Crystal, Case, Method, Remark, Result
hydroxylated rutile SnO2(110) with 4.7 terminal and 4.7 bridging OH groups per nm², "reaction O-H* + Sn(hmds)2 → O-Sn(hmds)* + SiMe3(NHSiMe3) (first ligand exchange; hmds = bis(trimethylsilyl)amido), 1.29 nm² simulation cell", r2SCAN+rVV10, not checked against measurements; sensitive to the slab's thickness, "adsorption energy before reaction (negative if bound) -1.26 eV; reaction energy (from the separated reactants to the separated products, at the best site found) -1.69 eV"
"SiO2 (amorphous, free surface OH: 1.4 nm⁻²)", "etch step (*O)SiF3 + HCl(g) → *OH + SiClF3(g) (HCl breaking the last Si-O back bond; once the site has reacted with 2 HF), scission of the 1.59 Å bond at the Si with starting bonds Si-F 1.56, 1.57, 1.58 Å and Si-O 1.59 Å, in-plane cell area 1.45 nm²", HSE06-D3(BJ)//r2SCAN+rVV10, "not checked against measurements; one patch of a glass that a learned potential made; one site of one small amorphous model; the surface is metastable, as it has a lower form", "adsorption energy before reaction (negative if bound) -0.24 eV; reaction energy (from the separated reactants to the separated products) 0.58 eV; reaction energy (from the separated reactants to the separated products, at the best site found) 0.45 eV; reaction energy (from the separated reactants to the adsorbed products, before desorption) 0.14 eV; desorption energy of the gaseous product 0.44 eV"
α-Al2O3(0001) hydroxylated to 15.3 bridging OH/nm², "reaction O-AlMeCl* + O → O-AlCl(CH2)* + OH (hydrogen abstraction by a radical; following O-H* + AlMe2Cl → O-AlMeCl* + CH4; the grafted Al is bonded to one O and two OH of the surface), computational cell spanning 1.37 nm^2", r2SCAN+rVV10, not checked against measurements; no other adsorption site was searched, adsorption energy before reaction (negative if bound) -0.56 eV
adsorbate-free InN(10-10), "reaction Al(CH3)3(g) → Al(CH3)2* + CH3* (dissociative adsorption; Al(CH3)2 goes to the N atom and CH3 to the In atom) at two top atoms that face each other across a trough (bare In and bare N), 1.61 nm² simulation cell", rev-vdW-DF2//r2SCAN+rVV10, not checked against measurements, adsorption energy before reaction (negative if bound) -2.14 eV; reaction energy (from the separated reactants to the product) -2.19 eV
H-covered AlN(0001)-2×2 with N adatoms, "reaction Ga(C2H5)3(g) + H* → Ga(C2H5)2* + C2H6(g) (exchange with a surface group; the molecule's C atom bonds to the surface group's H atom, and the rest of the molecule stays on the surface) at a surface N adatom, 1.00 nm² cell", ωB97M-V//r2SCAN+rVV10, not checked against measurements, "adsorption energy before reaction (negative if bound) -1.23 eV; reaction energy (from the separated reactants to the separated products) -1.31 eV; reaction energy (from the separated reactants to the adsorbed products, before desorption) -1.75 eV; desorption energy of the gaseous product 0.44 eV"
adsorbate-free GaP(001) in the 2×4 mixed-dimer structure, "reaction Ga(C2H5)3(g) → Ga(C2H5)2* + C2H5* (dissociative adsorption; Ga(C2H5)2 goes to the P atom and C2H5 to the Ga atom) at the two atoms of one dimer (bare Ga and bare P), 2.36 nm² simulation cell", rev-vdW-DF2//r2SCAN+rVV10, not checked against measurements, adsorption energy before reaction (negative if bound) -0.96 eV; reaction energy (from the separated reactants to the product) -1.41 eV
"Ge(110), with one F on each top Ge atom", "etch step (*Ge)(*GeF)GeF2 + HF(g) → (*Ge)GeF3 + *GeHF (HF breaking the Ge-Ge chain bond; once the site has reacted with 1 F2), 1.36 nm² cell", r2SCAN+rVV10, not checked against measurements, adsorption energy before reaction (negative if bound) -0.47 eV; reaction energy (from the separated reactants to the product) -0.51 eV
hydroxylated hexagonal La2O3(0001) surface with 10.0 OH/nm², "reaction O-H* + Zr(NEtMe)4 → O-Zr(NEtMe)3* + HNEtMe (first ligand exchange), 1.20 nm² simulation cell", r2SCAN+rVV10, not checked against measurements, "adsorption energy before reaction (negative if bound) -1.98 eV; reaction energy (from the separated reactants to the separated products) -2.33 eV; reaction energy (from the separated reactants to the separated products, at the best site found) -2.48 eV; reaction energy (from the separated reactants to the adsorbed products, before desorption) -2.20 eV"
adsorbate-free rutile TiO2(110), "reaction H2 → H* + H* (dissociative adsorption), 1.15 nm² simulation cell", ωB97M-V//r2SCAN+rVV10, not checked against measurements; sensitive to the slab's thickness, adsorption energy before reaction (negative if bound) -0.20 eV
bare wurtzite ZnO(10-10), "reaction AlMe2(OiPr) → AlMe(OiPr)* + Me* (dissociative adsorption), 1.34 nm² cell", HSE06-D3(BJ)//r2SCAN+rVV10, not checked against measurements, adsorption energy before reaction (negative if bound) -3.31 eV; reaction energy (from the separated reactants to the product) -3.59 eV
H-covered Si(111), "reaction GeH3(g) + H* → GeH4(g) (abstraction by a radical) at a surface Si atom, 1.15 nm² cell", HSE06-D3(BJ)//r2SCAN+rVV10 with a CCSD(T) cluster correction, not checked against measurements, "adsorption energy before reaction (negative if bound) -0.26 eV; reaction energy (from the separated reactants to the separated products) -0.27 eV; reaction energy (from the separated reactants to the adsorbed products, before desorption) -0.47 eV; desorption energy of the gaseous product 0.20 eV"
β-Si3N4(0001) surface with 6.0 NH2 and 6.0 NH groups per nm², "etch step (*N)2(*NH)SiF + HBr(g) → (*N)2SiBrF···*NH2 (HBr adding across the Si-N back bond (to *NH)), in-plane supercell area: 1.50 nm2", rev-vdW-DF2//r2SCAN+rVV10, not checked against measurements; a proton is already shared or passed in the adsorbed state, adsorption energy before reaction (negative if bound) -1.11 eV
bare Ni(111), "etch step CH3F(g) → CH3 (on 3 Ni) + F (on 3 Ni) (CH3F breaking its C-F bond), 0.83 nm² cell", rev-vdW-DF2//r2SCAN+rVV10, not checked against measurements, adsorption energy before reaction (negative if bound) -0.18 eV; reaction energy (from the separated reactants to the product) -0.98 eV
free sheet of graphene, "etch step O2(g) → 2 O (each on 2 C) (O2 breaking its O-O bond), in-plane supercell area: 1.30 nm2", rev-vdW-DF2//r2SCAN+rVV10, not checked against measurements, adsorption energy before reaction (negative if bound) -0.11 eV; reaction energy (from the separated reactants to the product) 1.64 eV
unpassivated InP(110) surface, "reaction SiH3(NiPr2) → SiH3* + NiPr2* (dissociative adsorption), 1.47 nm² simulation cell", HSE06-D3(BJ)//r2SCAN+rVV10, not checked against measurements, "adsorption energy before reaction (negative if bound) -1.04 eV; reaction energy (from the separated reactants to the product) -0.64 eV; reaction energy (from the separated reactants to the product, at the best site found) -0.75 eV"
clean m-ZrO2(001), "etch step SF6(g) → F (on 2 Zr) + SF5 (on 1 O and 1 Zr) (SF6 breaking its S-F bond), in-plane supercell area: 1.07 nm2", rev-vdW-DF2//r2SCAN+rVV10, "not checked against measurements; the surface is metastable, as it has a lower form", adsorption energy before reaction (negative if bound) -0.24 eV; reaction energy (from the separated reactants to the product) -2.86 eV